Computed values

Task: estimate the PET-MAD corrected by r2SCAN+U, by classical dynamics result for Bi2Ti2O7 (Fd-3m) (element: O, temperature: 1200, vacancies: 2) (remark: an upper limit).
Answer: log10 of the O tracer diffusion coefficient (or its upper bound) at 1200 K with 2% O vacancies, from MD with a DFT-corrected potential -8.55 cm²/s and logarithm of the oxygen ion conductivity (or its upper limit) at 1200 K with 2% vacancies on the oxygen sublattice -2.72 log₁₀ of S/cm

Q: What does PET-MAD corrected by r2SCAN, by classical dynamics give for rock-salt SrO (Fm-3m) (element: O, temperature: 1200, vacancies: 2) (remark: an upper limit)?
A: The log10 of the O tracer diffusion coefficient (or its upper bound) at 1200 K with 2% O vacancies, from MD with a DFT-corrected potential is -8.42 cm²/s and the logarithm of the oxygen ion conductivity (or its upper limit) at 1200 K with 2% vacancies on the oxygen sublattice is -3.19 log₁₀ of S/cm.

Q: What does PET-MAD corrected by r2SCAN, by classical dynamics give for Ba2PbMoO6 (Cmc21) (element: O, temperature: 1200, vacancies: 2)?
A: The log10 of the O tracer diffusion coefficient (or its upper bound) at 1200 K with 2% O vacancies, from MD with a DFT-corrected potential is -6.32 cm²/s, the logarithm of the oxygen ion conductivity (or its upper limit) at 1200 K with 2% vacancies on the oxygen sublattice is -0.70 log₁₀ of S/cm and the O diffusion activation energy E_a (2% of O sites vacant, MD with a DFT-corrected MLIP) is 0.74 eV.

Task: estimate the PET-MAD corrected by r2SCAN, by classical dynamics result for TlLaO3 (P63cm) (element: O, temperature: 1200, vacancies: 2).
Answer: log10 of the O tracer diffusion coefficient (or its upper bound) at 1200 K with 2% O vacancies, from MD with a DFT-corrected potential -6.75 cm²/s and logarithm of the oxygen ion conductivity (or its upper limit) at 1200 K with 2% vacancies on the oxygen sublattice -1.24 log₁₀ of S/cm

Q: What does PET-MAD corrected by r2SCAN+U, by classical dynamics give for YBi3O6 (P2/c) (element: O, temperature: 1200, vacancies: 2)?
A: The log10 of the O tracer diffusion coefficient (or its upper bound) at 1200 K with 2% O vacancies, from MD with a DFT-corrected potential is -5.17 cm²/s, the logarithm of the oxygen ion conductivity (or its upper limit) at 1200 K with 2% vacancies on the oxygen sublattice is 0.21 log₁₀ of S/cm and the O diffusion activation energy E_a (2% of O sites vacant, MD with a DFT-corrected MLIP) is 0.42 eV.

Task: estimate the PET-MAD corrected by r2SCAN+U, by classical dynamics result for brownmillerite Ba2In2O5 (element: O, temperature: 1200, vacancies: 2).
Answer: log10 of the O tracer diffusion coefficient (or its upper bound) at 1200 K with 2% O vacancies, from MD with a DFT-corrected potential -6.10 cm²/s, logarithm of the oxygen ion conductivity (or its upper limit) at 1200 K with 2% vacancies on the oxygen sublattice -0.50 log₁₀ of S/cm and O diffusion activation energy E_a (2% of O sites vacant, MD with a DFT-corrected MLIP) 0.67 eV

Task: estimate the PET-MAD corrected by r2SCAN, by classical dynamics result for Ba3PbBi4O12 (P1) (element: O, temperature: 1200, vacancies: 2).
Answer: log10 of the O tracer diffusion coefficient (or its upper bound) at 1200 K with 2% O vacancies, from MD with a DFT-corrected potential -6.16 cm²/s, logarithm of the oxygen ion conductivity (or its upper limit) at 1200 K with 2% vacancies on the oxygen sublattice -0.70 log₁₀ of S/cm and O diffusion activation energy E_a (2% of O sites vacant, MD with a DFT-corrected MLIP) 0.39 eV

Q: What does PET-MAD corrected by r2SCAN+U, by classical dynamics give for Ba3Bi4O9 (R3) (element: O, temperature: 1200, vacancies: 2)?
A: The log10 of the O tracer diffusion coefficient (or its upper bound) at 1200 K with 2% O vacancies, from MD with a DFT-corrected potential is -5.12 cm²/s, the logarithm of the oxygen ion conductivity (or its upper limit) at 1200 K with 2% vacancies on the oxygen sublattice is 0.26 log₁₀ of S/cm and the O diffusion activation energy E_a (2% of O sites vacant, MD with a DFT-corrected MLIP) is 0.43 eV.

Q: What does PET-OMat corrected by r2SCAN+U, by classical dynamics give for BaFeO2 (P4/mmm) (element: O, temperature: 1200, vacancies: 2)?
A: The log10 of the O tracer diffusion coefficient (or its upper bound) at 1200 K with 2% O vacancies, from MD with a DFT-corrected potential is -5.42 cm²/s, the logarithm of the oxygen ion conductivity (or its upper limit) at 1200 K with 2% vacancies on the oxygen sublattice is 0.17 log₁₀ of S/cm and the O diffusion activation energy E_a (2% of O sites vacant, MD with a DFT-corrected MLIP) is 0.66 eV.